Computed values

[DFT-PBEsol] zinc-blende BeS (#216): Poisson's ratio (Hill average) = 0.223, longitudinal speed of sound in a polycrystal = 8.776 km/s, transverse speed of sound in a polycrystal = 5.242 km/s, elastic Debye temperature = 713.8 K